Simulation summary

We ran PBEsol on the scandium titanium nitride Sc₂TiN₃ [Immm] and found that its ρ is 4.78 g/cm³, its decomposition energy ΔE_d (compound minus competing phases) is 11 meV atom⁻¹ and its density of states at the Fermi level is 0.23 per eV per atom.
When TaO2F [P3121] is calculated with r2SCAN, the ρ is 6.43 g/cm³, the decomposition energy ΔE_d (compound minus competing phases) is -39 meV atom⁻¹ and the atomisation energy per atom is 6.87 eV/atom.
We ran r2SCAN on TiGaSi [Cmcm] and found that its ρ is 5.38 g/cm³, its decomposition energy ΔE_d (compound minus competing phases) is 27 meV atom⁻¹ and its density of states at the Fermi level is 0.50 per eV per atom.
We ran r2SCAN on the nickel rhenium oxide NiReO₄ [P2/c] and found that its ρ is 8.21 g/cm³, its decomposition energy ΔE_d (compound minus competing phases) is 28 meV atom⁻¹, its atomisation energy per atom is 5.47 eV/atom and its density of states at the Fermi level is 0.30 per eV per atom.
We ran r2SCAN on the bismuth titanium oxide Bi₃Ti₃O₁₁ [P2/c] and found that its ρ is 7.87 g/cm³, its decomposition energy ΔE_d (compound minus competing phases) is 44 meV atom⁻¹ and its atomisation energy per atom is 5.39 eV/atom.
When the sodium tin sulfide Na₂SnS₃ [C2/m] is calculated with r2SCAN, the ρ is 3.40 g/cm³, the decomposition energy ΔE_d (compound minus competing phases) is -41 meV atom⁻¹ and the atomisation energy per atom is 3.41 eV/atom. Experimentally, Na2SnS3 (α (low-temperature), monoclinic, C2/c) has a density of 3.43 g/cm³ (calculated from X-ray cell).
We ran r2SCAN+rVV10 on the zinc beryllium telluride ZnBe₄Te₅ [I4̄] and found that its ρ is 5.24 g/cm³, its decomposition energy ΔE_d (compound minus competing phases) is 6 meV atom⁻¹ and its atomisation energy per atom is 3.44 eV/atom.
We ran r2SCAN+rVV10 on the strontium magnesium zinc phosphide SrMgZnP₂ [P3m1] and found that its ρ is 3.68 g/cm³, its decomposition energy ΔE_d (compound minus competing phases) is 4 meV atom⁻¹ and its atomisation energy per atom is 3.50 eV/atom.